{"compound": "cesium sodium titanium telluride Cs2Na2TiTe4", "space_group": "C222", "method": "LDA", "remark": "doubtful: it includes the strain energy of another functional's geometry", "heat of formation [eV/atom]": -0.9}
{"compound": "Nb-Ga compound NbGa3", "space_group": "I4/mmm", "system": "uniaxial [001] strain of +1.6%, laterally clamped", "method": "PBEsol+SOC", "computed band gap [eV]": 0.0}
{"compound": "KRbCaZn2Se4", "space_group": "Cm", "method": "GGA-PBEsol", "me* [mₑ]": 0.21}
{"compound": "Y-La-Al compound YLaAl4", "space_group": "F-43m", "method": "HSE", "D(E) averaged from about 0.2 eV below to about 0.2 eV above EF [states/eV per atom]": 0.590}